DFT results

Ba3CdO4 in Pm-3m / DFT-LDA (remark: doubtful: the cell and its end members may not have kept one structure) / ΔH_mix relative to CdO (Fm3̄m) and BaO (Fm3̄m) 134.1 meV/atom
BaCdO2 in P4/mmm / DFT-LDA (remark: doubtful: the cell and its end members may not have kept one structure) / ΔH_mix relative to CdO (Fm3̄m) and BaO (Fm3̄m) 214.2 meV/atom